Simulation summary

Within r²SCAN+rVV10, the (110) surface of lithium calcium tin nitride LiCaSnN in I4mm, No. 107 is found to have an E_surf of 0.68 J/m². Cu3TiS4 in P-43m was studied in r²SCAN, where its atomic volume equals 20.2 Å³ per atom. A Hᵢ center in CuAu-ordered In₀.₅Ga₀.₅Sb was studied in r²SCAN+rVV10, against HSE06's band edges, where its deepest defect level measured from the nearest band edge equals 0.10 eV, its donor CTL below the CB minimum equals 0.10 eV, its acceptor ionization energy equals 0.31 eV and its defect formation energy of interstitial hydrogen in the +1 charge state for EF at the top of the valence band equals 1.63 eV. Within r²SCAN, the Sc-Zr-Mn-Co compound ScZrMnCo₃ in R3m, No. 160 is found to have a compression modulus of 131 GPa. Sr7Os4O19 in C2/m was studied in r²SCAN, where its atomic volume equals 13.0 Å³ per atom. The (001) surface of Al₂Si₄O₁₂ in P1̄, No. 2 was studied in r²SCAN+rVV10, where its E_surf equals 0.13 J/m². Within r²SCAN, the scandium hafnium antimonide Sc₃Hf₂Sb₃ in Cmcm, No. 63 is found to have a shear modulus of 42 GPa and a tensile modulus of 106 GPa. SrMg2Bi2 in P-3m1 was studied in r²SCANh, where its enthalpy of formation equals -0.80 eV/atom.